{"formula": "Ge(111) surface whose outermost atoms are each bonded to one terminal H", "case": "ordered monolayer of the alkene C12H7F17 (Ge-H* + R-CH=CH2 → Ge-CH2CH2R*, R = 1H,1H,2H,2H-perfluorodecyl), 2.41 molecules per square nanometre, with 1 in the computational cell", "xc": "r2SCAN+rVV10 on rev-vdW-DF2 geometries", "remark": "this kind of calculation missed its lab check; such changes were mostly too negative", "change in work function on coating (the step in the vacuum level, with no band bending) [eV]": -0.04}
{"formula": "bare Rh(111) substrate", "case": "ordered monolayer of the sulfonic acid C8H18O3S (R-SO3H → RSO3* + ½ H2, R = octyl), 4.6 molecules per square nanometre, with 2 in the computational cell", "xc": "BEEF-vdW on rev-vdW-DF2 geometries", "remark": "this kind of calculation missed its lab check; such changes were mostly too negative", "change in work function on coating [eV]": -1.27}
{"formula": "bare Al(111) substrate", "case": "ordered monolayer of the alkyne C14H26 (R-C≡CH → RCC* + ½ H2, R = dodecyl), 4.84 molecules per square nanometre, with 1 in the computational cell", "xc": "BEEF-vdW on rev-vdW-DF2 geometries", "remark": "this kind of calculation missed its lab check; such changes were mostly too negative; a thicker slab binds a little more weakly", "change in work function on coating [eV]": -1.38}
{"formula": "uncovered β-Ga2O3 (010) surface", "case": "ordered monolayer of the alcohol C12H26O (R-OH → RO* + H*, R = dodecyl, H* on a surface anion), 2.91 molecules per square nanometre, with 2 in the computational cell", "xc": "r2SCAN+rVV10 on rev-vdW-DF2 geometries", "remark": "this kind of calculation missed its lab check; such changes were mostly too negative", "change in work function on coating (the step in the vacuum level, with no band bending) [eV]": -1.35}
{"formula": "hydroxylated (0001) surface of α-Al2O3 with a bridging OH coverage of 15.3 per nm²", "case": "ordered monolayer of the aminosilane C15H33NSi (O-H* + R-SiMe2(NMe2) → O-SiMe2R* + HNMe2, R = undec-10-enyl), 2.56 molecules per square nanometre, with 2 in the computational cell", "xc": "r2SCAN+rVV10 on rev-vdW-DF2 geometries", "remark": "this kind of calculation missed its lab check; such changes were mostly too negative", "change in work function on coating (the step in the vacuum level, with no band bending) [eV]": 0.47}
{"formula": "bare rutile SnO2(110)", "case": "ordered monolayer of the phosphonic acid C2H7O3P (R-PO(OH)2 → RPO3H* + H*, R = ethyl, H* on a surface anion), 4.66 molecules per nm², 2 per cell", "xc": "r2SCAN+rVV10 on rev-vdW-DF2 geometries", "remark": "this kind of calculation missed its lab check; sensitive to the slab's thickness; such changes were mostly too negative; not every molecule is bonded to the surface", "change in work function on coating (the step in the vacuum level, with no band bending) [eV]": -2.07}
{"formula": "clean RuAl(110) surface", "case": "ordered monolayer of the carboxylic acid C12H24O2 (R-COOH → RCOO* + ½ H2, R = undecyl), 3.99 molecules per square nanometre, with 1 in the computational cell", "xc": "BEEF-vdW on rev-vdW-DF2 geometries", "remark": "this kind of calculation missed its lab check; r2SCAN+rVV10's magnetism here may be an artefact; such changes were mostly too negative", "change in work function on coating [eV]": -0.86}
{"formula": "clean TiN(100) surface", "case": "ordered monolayer of the sulfonic acid C10H5F17O3S (R-SO3H → RSO3* + ½ H2, R = 1H,1H,2H,2H-perfluorodecyl), 2.8 molecules per square nanometre, with 1 in the computational cell", "xc": "BEEF-vdW on rev-vdW-DF2 geometries", "remark": "this kind of calculation missed its lab check; such changes were mostly too negative", "change in work function on coating [eV]": 1.62}
{"formula": "bare Ru(0001) substrate", "case": "ordered monolayer of the phosphonic acid C18H39O3P (R-PO(OH)2 → RPO3H* + ½ H2, R = octadecyl), 3.17 molecules per square nanometre, with 1 in the computational cell", "xc": "rev-vdW-DF2", "remark": "this kind of calculation missed its lab check; such changes were mostly too negative", "change in work function on coating [eV]": -2.22}
{"formula": "α-quartz SiO2(0001) surface with a geminal silanol density of 9.7 nm⁻²", "case": "ordered monolayer of the aminosilane C11H19NSi (O-H* + R-SiMe2(NMe2) → O-SiMe2R* + HNMe2, R = benzyl), 3.25 molecules per square nanometre, with 2 in the computational cell", "xc": "optB88-vdW on rev-vdW-DF2 geometries", "remark": "this kind of calculation missed its lab check; such changes were mostly too negative", "change in work function on coating (the step in the vacuum level, with no band bending) [eV]": -1.10}
{"formula": "hydroxylated monoclinic HfO2(-111) with 2.3 terminal and 2.3 bridging OH per nm²", "case": "ordered monolayer of the silanetriol C4H12O3Si (O-H* + R-Si(OH)3 → O-Si(OH)2R* + H2O, R = butyl), 2.29 molecules per square nanometre, with 1 in the computational cell", "xc": "BEEF-vdW on rev-vdW-DF2 geometries", "remark": "this kind of calculation missed its lab check; such changes were mostly too negative; the silanes aren't cross-linked; protons moved, so the layer isn't quite the equation's product; includes a rearrangement of the surface", "change in work function on coating (the step in the vacuum level, with no band bending) [eV]": -1.26}
{"formula": "bare Cu(100) substrate", "case": "ordered monolayer of the phosphonic acid C2H7O3P (R-PO(OH)2 → RPO3H* + ½ H2, R = ethyl), 4.51 molecules per square nanometre, with 2 in the computational cell", "xc": "rev-vdW-DF2", "remark": "this kind of calculation missed its lab check; such changes were mostly too negative", "change in work function on coating [eV]": -0.98}
{"formula": "bare Co(0001) substrate", "case": "ordered monolayer of the alcohol C10H5F17O (R-OH → RO* + ½ H2, R = 1H,1H,2H,2H-perfluorodecyl), 3.81 molecules per square nanometre, with 2 in the computational cell", "xc": "r2SCAN+rVV10 on rev-vdW-DF2 geometries", "remark": "this kind of calculation missed its lab check; such changes were mostly too negative", "change in work function on coating [eV]": 0.27}
{"formula": "bare anatase TiO2(101)", "case": "ordered monolayer of the carboxylic acid C7HF5O2 (R-COOH → RCOO* + H*, R = pentafluorophenyl, H* on a surface anion), 2.07 molecules per nm², 2 per cell", "xc": "r2SCAN+rVV10 on rev-vdW-DF2 geometries", "remark": "this kind of calculation missed its lab check; such changes were mostly too negative", "change in work function on coating (the step in the vacuum level, with no band bending) [eV]": -0.57}
{"formula": "bare Mo(110) substrate", "case": "ordered monolayer of the carboxylic acid C7H5F9O2 (R-COOH → RCOO* + ½ H2, R = 1H,1H,2H,2H-perfluorohexyl), 2.38 molecules per square nanometre, with 1 in the computational cell", "xc": "optB88-vdW on rev-vdW-DF2 geometries", "remark": "this kind of calculation missed its lab check; such changes were mostly too negative; noisy by about 0.05 eV; a carboxylate has bent over, and binds through its carbon too", "change in work function on coating [eV]": 0.47}
{"formula": "bare Ni(111)", "case": "ordered monolayer of the carboxylic acid C12H25NO2 (R-COOH → RCOO* + ½ H2, R = 11-aminoundecyl), 3.85 molecules per nm², 1 per cell", "xc": "r2SCAN+rVV10 on rev-vdW-DF2 geometries", "remark": "this kind of calculation missed its lab check; such changes were mostly too negative", "change in work function on coating [eV]": -1.87}